DFT results

| Formula | Theory | Remark | Result |
|---|---|---|---|
| TiO2(101) [I41/amd]/cubic BN(110) interface | r2SCAN+rVV10 | - | work of separation 1.39 J/m²; shortest distance across 1.51 Å; interface dipole -1.37 eV |
| Pnma GeSe(001) on Fm-3m CaS(100) | r2SCAN+rVV10 | - | work of separation 0.25 J/m²; shortest distance across 3.04 Å; interface dipole 0.32 eV |
| cubic Li3Sb(111)/tetragonal CdAs2(100) interface | r2SCAN+rVV10 | - | work of separation 0.97 J/m²; shortest distance across 2.55 Å; interface dipole -0.63 eV |
| cubic ZnTe(100)/cubic CdSe(100) interface, fit 3 | r2SCAN+rVV10 | - | work of separation 1.69 J/m²; shortest distance across 2.48 Å; interface dipole -0.14 eV |
| P63/mmc Cd(0001) on Fm-3m Rh(111) | r2SCAN+rVV10 | - | work of separation 2.87 J/m²; shortest distance across 2.63 Å; contact potential -1.23 eV |
| Rh(001)–LiCl(110) (rock salt structure) interface | r2SCAN+rVV10 | this method failed a lab check: a work of adhesion's change between two substrates | work of separation 0.84 J/m²; work of adhesion (at most twice the metal's surface energy) 0.84 J/m²; contact angle 137 degrees |
| Os(0001)–HfO2(−111) (baddeleyite structure) interface | r2SCAN+rVV10 | this method failed a lab check: a work of adhesion's change between two substrates | work of separation 1.70 J/m²; work of adhesion (at most twice the metal's surface energy) 1.70 J/m²; contact angle 122 degrees |
| tetragonal Cu2CdGeTe4(001)/cubic ZnTe(100) interface | r2SCAN+rVV10 | - | work of separation 0.93 J/m²; shortest distance across 2.55 Å; interface dipole -0.55 eV |
| Fm-3m CrN(100) on I41/amd HfSiO4(110) | r2SCAN+rVV10 | - | work of separation 1.32 J/m²; shortest distance across 1.89 Å; interface dipole -1.12 eV |
| Pd(111)–Hf-ended HfB2(0001) (aluminium diboride structure) interface | r2SCAN+rVV10 | this method failed its lab check | work of separation 5.79 J/m²; work of adhesion (at most twice the metal's surface energy) 3.78 J/m²; contact angle 0 degrees |
| P4/mmm TaRu(101) on Fm-3m LaSe(100) | r2SCAN+rVV10 | - | work of separation 1.96 J/m²; shortest distance across 2.74 Å; contact potential 2.40 eV |
| monoclinic Ta2Te3(20-1)/cubic YH2(110) interface | r2SCAN+rVV10 | - | work of separation 1.20 J/m²; shortest distance across 2.97 Å; contact potential 3.12 eV |